When paraelectric LiNbO3 (+3% [1-100] uniaxial strain) is calculated with PBEsol (remark: doubtful), the hole eff. mass (directional harmonic avg.) is 1.911 m_0.
When CSi5N8 in I-4 is calculated with LDA (remark: doubtful), the hole eff. mass (directional harmonic avg.) is 1.429 m_0.